DFT results

When an atomically thin sheet of GeP (in-plane ε_xx = ε_yy = +1.5%) is calculated with PET-OMAD-S (machine-learned potential), the total energy per atom referenced to zero strain is 3.864 meV per atom and the mean in-plane 2D stress (positive = tensile) is 1.334 N/m.
When TiZr2HfO8 (space group C222) (+1.5% [010]/[100] shear strain) is calculated with PET-OMat-S (machine-learned potential), the total energy per atom referenced to zero strain is 0.319 meV per atom and the shear stress τ is 0.460 GPa.
We ran MEAM (force field) on CuCo (space group P-6m2) (-0.8% (10-10) biaxial strain) and found that its total energy per atom referenced to zero strain is 1.366 meV per atom and its ⟨σ_∥⟩ (tension positive) is -2.384 GPa.
We ran GGA-PBE on Al7Cu3Co2Ru2 (space group P4mm) (+2.4% biaxial strain in (001), no Poisson relaxation) (remark: doubtful) and found that its total energy per atom referenced to zero strain is 14.41 meV per atom.